First-principles data

intermetallic La4AgGa3 [P4/mmm] / r²SCAN / elastic constant C11 91.2 GPa / elastic constant C12 24.3 GPa / elastic constant C13 46.2 GPa / elastic constant C33 77.4 GPa / elastic constant C44 28.9 GPa / elastic constant C66 15.1 GPa
Cs2RbLaF6 (cesium rubidium lanthanum fluoride) [P21/c] / r²SCAN / elastic constant C44 8.9 GPa / elastic constant C55 7.4 GPa / elastic constant C66 12.1 GPa / elastic constant C15 0.3 GPa / elastic constant C25 -1.4 GPa / elastic constant C35 2.1 GPa
PdTeSe4 [C2/m] / r²SCAN+rVV10 / elastic constant C11 42.1 GPa / elastic constant C12 6.9 GPa / elastic constant C13 9.0 GPa / elastic constant C22 99.8 GPa / elastic constant C23 21.9 GPa / elastic constant C33 38.8 GPa
Tb3In5S12 (terbium indium sulfide) [P21/m] / r²SCAN / elastic constant C44 13.4 GPa / elastic constant C55 30.4 GPa / elastic constant C66 31.0 GPa / elastic constant C15 -9.1 GPa / elastic constant C25 -6.1 GPa / elastic constant C35 -10.3 GPa
Hf10C9 [C2/c] / r²SCAN / elastic constant C44 179 GPa / elastic constant C55 183 GPa / elastic constant C66 180 GPa / elastic constant C15 0.0 GPa / elastic constant C25 -6.3 GPa / elastic constant C35 7.9 GPa
Ca2Au5Si (calcium gold silicide) [I4mm] / r²SCAN (remark: elastically unstable) / elastic constant C11 80.1 GPa / elastic constant C12 84.5 GPa / elastic constant C13 71.9 GPa / elastic constant C33 80.3 GPa / elastic constant C44 10.0 GPa / elastic constant C66 24.2 GPa
CoNb3Se8 (cobalt niobium selenide) [Pmm2] / r²SCAN+rVV10 / elastic constant C11 145 GPa / elastic constant C12 13.1 GPa / elastic constant C13 46.5 GPa / elastic constant C22 48.0 GPa / elastic constant C23 14.2 GPa / elastic constant C33 139 GPa
Ag2SiTe3 [P21/c] / r²SCAN+rVV10 / elastic constant C11 60.9 GPa / elastic constant C12 20.8 GPa / elastic constant C13 24.2 GPa / elastic constant C22 60.1 GPa / elastic constant C23 25.8 GPa / elastic constant C33 51.9 GPa
C12H2AgCl2N4 [P2/c] / r²SCAN+rVV10 / elastic constant C11 47.2 GPa / elastic constant C12 15.5 GPa / elastic constant C13 27.7 GPa / elastic constant C22 29.9 GPa / elastic constant C23 12.2 GPa / elastic constant C33 76.4 GPa
intermetallic Sc8Cu2Ga [C2/m] / r²SCAN / elastic constant C11 104 GPa / elastic constant C12 53.3 GPa / elastic constant C13 44.3 GPa / elastic constant C22 112 GPa / elastic constant C23 51.3 GPa / elastic constant C33 94.6 GPa
ordered Ba0.5Sr2.5Au2 [C2/m] / r²SCAN / elastic constant C46 6.8 GPa
Ti3PdPt2In2Al [Amm2] / r²SCAN / elastic constant C44 70.0 GPa / elastic constant C55 78.3 GPa / elastic constant C66 73.8 GPa